Simulation summary

r2SCAN gives Ir3O8 in R-3 a formation energy of -0.63 eV per atom.
r2SCAN predicts that Sm2Te3 in Pnma has a formation energy of -1.71 eV per atom.
r2SCAN gives Li2YPd2 in P4/mmm a formation energy of -0.56 eV per atom.
HSE06+D3 predicts that KScSeS in R3m has a formation energy of -1.99 eV per atom.
r2SCAN+rVV10 gives NiAuIn3 in P3m1 a formation energy of -0.18 eV per atom.
r2SCAN+rVV10 gives KPb12MoS14 in R-3 a formation energy of -0.69 eV per atom.
r2SCAN+rVV10 predicts that Ac3Ge2C12 in P-3m1 has a formation energy of -0.24 eV per atom.
r2SCAN gives Cu2Zn3Ga2 in Ibam a formation energy of -0.01 eV per atom.
r2SCAN predicts that Ti2Mo3Al in P-3m1 has a formation energy of -0.02 eV per atom.
r2SCAN predicts that BaNi2Al9 in P6/mmm has a formation energy of -0.40 eV per atom.
r2SCAN+U gives Sr7Cu24PdO32 in Cmm2 a formation energy of -1.27 eV per atom.
r2SCAN gives ScFe4Si2 in Pnnm a formation energy of -0.39 eV per atom.
r2SCAN+U predicts that HfVO3 in R-3 has a formation energy of -3.13 eV per atom.
r2SCAN+rVV10 gives Cd14SnTe16 in P-42m a formation energy of -0.48 eV per atom.
r2SCAN predicts that YbGaAlSe2S2 in P4 has a formation energy of -1.30 eV per atom.
r2SCAN gives Ba7Ir2O13 in P1 a formation energy of -2.24 eV per atom.